First-principles data

r²SCAN predicts that Ba5Bi2OSe (space group P4/mmm) has a mean electron mass of 0.25 electron masses. PBEsol+DMFT gives ZrTiZn (space group P4/nmm) a largest lasting moment of a d shell in the paramagnet of 0.177 μB, a largest instantaneous moment of a d shell of 1.699 μB and a mass enhancement of the quasiparticles of 1.087. HSE06 gives La2Ir2Ni (space group Immm) (+4.5% biaxial strain in the (001) plane) a density of states within about 0.2 eV of the Fermi level of 0.400 states/eV per atom, an energy relative to the unstrained cell of 53.14 meV/atom and a mean in-plane stress, positive in tension of 8.325 GPa. GGA-PBEsol gives LiCaScF6 (space group P-6) a lowest optical phonon at the zone centre (negative if imaginary) of -133.2 cm⁻¹, a mean electronic relative permittivity of 2.640, a long-wavelength refractive index (mean over directions) of 1.625 and a birefringence (extraordinary less ordinary index) of 0.044. r²SCAN predicts that Al7PSb6 (space group I-4m2) has a volume of 28.0 Å³ per atom. GGA-PBEsol predicts that trigonal AgC2N3 (+6.75% shear strain between [0001] and [11-20]) (remark: without LO-TO splitting) has a top optical phonon of 2376 cm⁻¹. GGA-PBEsol predicts that LaAlF6 (space group R-3) has a lowest optical phonon at the zone centre (negative if imaginary) of 33.72 cm⁻¹, a mean electronic relative permittivity of 2.013, a long-wavelength refractive index (mean over directions) of 1.419 and a birefringence (extraordinary less ordinary index) of 0.001. r²SCAN gives Ga4AlN2P3 (space group R3m) a volume of 16.5 Å³ per atom. GGA-PBEsol gives D022 TiAl3 a resistivity from phonons at 300 K (in the basal plane) of 9.634 μΩ cm, a resistivity from phonons at 300 K (along c) of 10.42 μΩ cm, an electron-phonon coupling constant λ of 0.161 and an electrons' mean free path at 300 K of 15.42 nm. In the lab, TiAl3 (I4/mmm) shows a resistivity of 20 μΩ cm (film, approximate value). PBEsol on HSE06 bands + spin-orbit coupling gives KLiZnSe2 (space group I-4m2) an electron mobility at 300 K (mean over directions) of 132.9 cm²/(V s), an electron mobility at 300 K (in the basal plane) of 140.6 cm²/(V s) and an electron mobility at 300 K (along c) of 117.6 cm²/(V s). BEEF-vdW gives IrPtSi2 (space group Pmc21) an energy of formation of -0.68 eV per atom. PET-OMat-S (machine-learned potential) gives In2AlGaB2P6 (space group P1) an energy of formation of -0.21 eV per atom. r²SCAN+rVV10 predicts that YCuZn (space group C2/m) has a density of states within about 0.2 eV of the Fermi level of 0.593 states/eV per atom. r²SCAN predicts that CaGeN (space group P4/nmm) (+2% uniaxial strain along [001]) has a calculated band gap of 0.00 eV. GGA-PBEsol gives Y4Lu2WO12 (space group P-1) a transverse speed of sound in a polycrystal of 3.146 km/s and an elastic Debye temperature of 444.1 K. BLYP predicts that Mo2Rh3Ag3 (space group Amm2) (remark: doubtful: it includes the strain energy of another functional's geometry) has an energy of formation of 0.32 eV per atom. HSE06 predicts that MoNiCu2 (space group P4mm) has a density of states within about 0.2 eV of the Fermi level of 0.504 states/eV per atom, a mean Fermi velocity of 4.604 10⁵ m/s, a shear modulus (Hill average) of 73.95 GPa, a Young's modulus (Hill average) of 195.4 GPa, an elastic constant C11 of 346.0 GPa and an elastic constant C12 of 92.46 GPa. r²SCAN+D3(BJ) gives Si2STe3 (space group Cm) an energy of formation of -0.22 eV per atom. GGA-PBEsol gives CaAg4P2 (space group Cmmm) (-1.6% biaxial strain in the (001) plane) a lowest optical phonon at the zone centre (negative if imaginary) of 77.74 cm⁻¹. PBEsol+D3(BJ) predicts that LaFBr2 (space group P63/mmc) (+0.75% uniaxial strain along [11-20]) (remark: doubtful: it relaxed to a cell whose proportions differ from the given one's by over 8%) has a lowest optical phonon at the zone centre (negative if imaginary) of 28.03 cm⁻¹. PBEsol+D3(BJ) predicts that Li2MgCl2Br2 (space group Cmmm) has a mean electron mass of 0.31 electron masses. rVV10 predicts that AsSb3Se4Te2 (space group Pm) has an energy of formation of -0.14 eV per atom. MS1 gives TaP2 (space group P6/mmm) a density of states within about 0.2 eV of the Fermi level of 0.621 states/eV per atom and a mean Fermi velocity of 6.673 10⁵ m/s. SevenNet-l3i5 (machine-learned potential) gives RbCdInI6 (space group P312) (remark: without LO-TO splitting) a top optical phonon of 124 cm⁻¹. evGW@r²SCAN predicts that InCdF3 (space group Pm-3m) has a calculated band gap of 6.17 eV. PET-OMat-S (machine-learned potential) predicts that Yb4AgPt3Sb4 (space group P-43m) has an energy of formation of -1.02 eV per atom. MACE-MPA-0 (machine-learned potential) predicts that Pb3Cd2S3Te2 (space group R3m) has a lowest optical phonon at the zone centre (negative if imaginary) of 26.57 cm⁻¹. r²SCAN gives HfNb (space group P21/m) a mean distance from the Hf site to its 14 nearest neighbours of 3.177 Å. GGA-PBEsol gives Be2Zn3Se4Te (space group Imm2) a mean electron mass of 0.15 electron masses. GGA-PBEsol gives HfAsSb (space group P4/nmm) an energy of formation of -0.45 eV per atom. r²SCAN predicts that TiTaW2 (space group F-43m) has a density of states within about 0.2 eV of the Fermi level of 1.074 states/eV per atom, a mean Fermi velocity of 5.407 10⁵ m/s, a Drude plasma energy (mean over directions) of 7.610 eV and a resistivity times mean free path, ρλ (mean over directions) of 5.184 10⁻¹⁶ Ω m². HSE06+BSE predicts that BeHF (space group I212121) has a binding energy of the lowest direct exciton of 1.759 eV, an energy of the lowest bright exciton of 5.867 eV and a refractive index at 589 nm with excitons of 1.565.